Calculated properties

r2SCAN predicts that Ni3AuCu2Sn2 (space group Amm2, #38) ([001] axis strained uniaxially by +2%) has a distance from copper to the furthest atom in its first coordination sphere of 3.088 angstrom and a mean transverse normal strain of -0.684 %. PBEsol predicts that SrCu2O3 (space group Pmmn) (-2% uniaxial strain along [001]) has a distance from copper to the furthest atom in its first coordination sphere of 1.964 angstrom and a mean transverse normal strain of 0.164 %. r2SCAN predicts that TaW3Cu2 (space group Cmmm, #65) ([010] axis strained uniaxially by -3%) has a distance from copper to the furthest atom in its first coordination sphere of 3.314 angstrom and a mean transverse normal strain of 0.984 %. r2SCAN gives Cu2GeS3 (space group Imm2, #44) ((001) in-plane biaxial strain of +1.5%) a distance from copper to the furthest atom in its first coordination sphere of 2.317 angstrom.